With DFT-HSE06, we obtain for an O vacancy with added H near the interface of amorphous HfO2 on amorphous In3GaZn2O8 (0.1 Å into the amorphous HfO2 from interface 1) (remark: one site in one model; one charge is only metastable; the passivant doesn't stay bonded at the defect; includes a wider rearrangement of the stack; this method missed its lab check) a transition level above valence band of amorphous In3GaZn2O8 (+3/+2) of 3.38 eV.
With DFT-HSE06, we obtain for interstitial H near the interface of amorphous Al2O3 on amorphous In3GaZn2O8 (3.2 Å into the amorphous Al2O3 from interface 1, bonded to 1 O at charge +1, bonded to 2 Al + 1 Zn at charge -1) (remark: one site in one model; a metastable level; its depth differs with its charge; this method missed its lab check) a transition level above valence band of amorphous In3GaZn2O8 (0/-1) of 2.23 eV, a transition level below conduction band of amorphous In3GaZn2O8 (0/-1) of 0.03 eV, a transition level above valence band of amorphous Al2O3 (0/-1) of 2.22 eV and a transition level below conduction band of amorphous Al2O3 (0/-1) of 3.22 eV.